DFT results

Within r2SCAN meta-GGA, Au5Cu(10-10) (space group P-62m) (slab thickness = 8.5 Å) (remark: doubtful) is found to have a density of states N(E) averaged over approximately E_F ± 0.2 eV of 0.274 states/eV per atom. Within DFT (PBEsol), the (010) surface of Cu4ZnAl (space group C2/m) (5.2 Å film) is found to have a density of states N(E) averaged over approximately E_F ± 0.2 eV of 0.314 states/eV per atom. Mg2B (space group P-3m1) was studied in r2SCAN meta-GGA, where its density of states N(E) averaged over approximately E_F ± 0.2 eV equals 0.264 states/eV per atom. The (110) surface of IrRhZnSi (space group F-43m) (8.4 Å film) was studied in r2SCAN+D3(BJ)+SOC, where its density of states N(E) averaged over approximately E_F ± 0.2 eV equals 0.408 states/eV per atom. Within r2SCAN+rVV10, SrPtGe3(100) (space group I4mm) (slab thickness = 9.0 Å) (remark: doubtful) is found to have a density of states N(E) averaged over approximately E_F ± 0.2 eV of 0.350 states/eV per atom. Within HSEsol, the (100) surface of Ir2Si (space group Pnma) (5.3 Å film) (remark: doubtful) is found to have a density of states N(E) averaged over approximately E_F ± 0.2 eV of 0.460 states/eV per atom. A film, in (001) orientation, of LaIr4Ge6 (around 9 Å in thickness, indices relative to the ordered structure's axes) was studied in DFT (PBEsol), where its density of states N(E) averaged over approximately E_F ± 0.2 eV equals 0.423 states/eV per atom. The (100) surface of LaGaAl3 (space group I4mm) (4.3 Å film) was studied in BEEF-vdW (remark: doubtful), where its density of states N(E) averaged over approximately E_F ± 0.2 eV equals 0.698 states/eV per atom. Within EV93, Rh4Co (space group C2/m) is found to have a density of states N(E) averaged over approximately E_F ± 0.2 eV of 1.310 states/eV per atom, a spin polarisation near the Fermi level of -6.06 % and a maximum atom-resolved spin moment of 1.820 μ_B. BaPdP (space group P63/mmc) was studied in DFT (PBEsol), where its density of states N(E) averaged over approximately E_F ± 0.2 eV equals 0.635 states/eV per atom, its G_H equals 30.24 GPa, its VRH Young's modulus equals 80.13 GPa, its C11 equals 133.8 GPa, its C12 equals 82.24 GPa and its C13 equals 40.64 GPa. Within HSE06 hybrid DFT, a film, in (110) orientation, of Hf3RuPd2 (ca. 9 Å thick, outermost palladium exchanged for rhodium) is found to have a density of states N(E) averaged over approximately E_F ± 0.2 eV of 0.414 states/eV per atom. Y2CuGa (space group P4/mmm) was studied in r2SCAN meta-GGA, where its density of states N(E) averaged over approximately E_F ± 0.2 eV equals 0.612 states/eV per atom and its Fermi velocity averaged over the Fermi surface equals 4.001 10⁵ m/s. RuAl8 (space group I4/mmm) was studied in DFT-LDA, where its density of states N(E) averaged over approximately E_F ± 0.2 eV equals 0.430 states/eV per atom. Within r2SCAN meta-GGA, BaPd2Al5(010) (space group Immm) (slab thickness = 18.3 Å) is found to have a density of states N(E) averaged over approximately E_F ± 0.2 eV of 0.359 states/eV per atom. TaSiC2(010) (space group Cm) (slab thickness = 4.9 Å) was studied in SOGGA, where its density of states N(E) averaged over approximately E_F ± 0.2 eV equals 0.216 states/eV per atom. La6RhCo2(10-10) (space group P-31m) (slab thickness = 12.1 Å) was studied in r2SCAN+rVV10, where its density of states N(E) averaged over approximately E_F ± 0.2 eV equals 1.043 states/eV per atom. Within r2SCAN+SOC, the (0001) surface of Pd2Sn3 (space group P63/mmc) (19.5 Å film) is found to have a density of states N(E) averaged over approximately E_F ± 0.2 eV of 0.420 states/eV per atom. WIr2Al8(001) (space group Immm) (slab thickness = 11.0 Å) was studied in r2SCAN+SOC, where its density of states N(E) averaged over approximately E_F ± 0.2 eV equals 0.359 states/eV per atom. Ag3Sn(100) (space group I4/mmm) (slab thickness = 6.3 Å) was studied in DFT-LDA, where its density of states N(E) averaged over approximately E_F ± 0.2 eV equals 0.414 states/eV per atom. The (010) surface of ZrTiPt2Si2 (space group Pmc21) (7.4 Å film) was studied in LDA (VWN), where its density of states N(E) averaged over approximately E_F ± 0.2 eV equals 0.860 states/eV per atom. Within rMS-RPBEl, Hf4S(001) (space group P2/c) (slab thickness = 5.7 Å) is found to have a density of states N(E) averaged over approximately E_F ± 0.2 eV of 1.191 states/eV per atom. A film, in (10-10) orientation, of AuCu5 (t_film ≈ 12 Å, surface ∥ parent {11-20}_hex, Ni replacing the outermost Cu) was studied in DFT (PBEsol), where its density of states N(E) averaged over approximately E_F ± 0.2 eV equals 0.756 states/eV per atom, its spin polarisation near the Fermi level equals -32.56 % and its maximum atom-resolved spin moment equals 0.297 μ_B. Within HSE06 hybrid DFT, a film, in (110) orientation, of Ti2TaBi (ca. 12 Å thick, outermost bismuth exchanged for phosphorus) is found to have a density of states N(E) averaged over approximately E_F ± 0.2 eV of 0.571 states/eV per atom. Within optB88-vdW, PtAl4Si(10-10) (space group R-3m) (slab thickness = 3.7 Å) is found to have a density of states N(E) averaged over approximately E_F ± 0.2 eV of 0.426 states/eV per atom. MgSc5Zn4(110) (space group P4/mmm) (slab thickness = 9.3 Å) was studied in r2SCAN+D3(BJ)-ATM, where its density of states N(E) averaged over approximately E_F ± 0.2 eV equals 1.155 states/eV per atom. A sheet of Hf3TaSe8 (space group P2/m) (1 layer) was studied in r2SCAN+SOC, where its density of states N(E) averaged over approximately E_F ± 0.2 eV equals 0.297 states/eV per atom. A film, in (100) orientation, of Mg2Ru2Sn (around 10 Å in thickness, indices relative to the ordered structure's axes) was studied in DFT-LDA, where its density of states N(E) averaged over approximately E_F ± 0.2 eV equals 1.022 states/eV per atom. Within DFT (PBEsol), Rh2Pt (space group I4/mmm) is found to have a density of states N(E) averaged over approximately E_F ± 0.2 eV of 1.517 states/eV per atom, a Fermi velocity averaged over the Fermi surface of 4.410 10⁵ m/s, a G_H of 146.7 GPa, a VRH Young's modulus of 377.3 GPa, a C11 of 518.9 GPa and a C12 of 151.8 GPa. TaIr2Ga(100) (space group I4/mmm) (slab thickness = 4.0 Å) was studied in rMS-RPBEl, where its density of states N(E) averaged over approximately E_F ± 0.2 eV equals 0.926 states/eV per atom. A film, in (0001) orientation, of Pt2AuSn4 (ca. 9 Å thick, in the ordered crystal's own setting, outermost Sn sites occupied by Ge) was studied in DFT (PBEsol) (remark: doubtful), where its density of states N(E) averaged over approximately E_F ± 0.2 eV equals 0.583 states/eV per atom. The (001) surface of Sr2PtI (space group P21/m) (9.0 Å film) was studied in r2SCAN meta-GGA, where its density of states N(E) averaged over approximately E_F ± 0.2 eV equals 0.407 states/eV per atom. Sc2CoAl3(10-10) (space group P63/mmc) (slab thickness = 13.6 Å) was studied in HSE06 hybrid DFT, where its density of states N(E) averaged over approximately E_F ± 0.2 eV equals 0.474 states/eV per atom.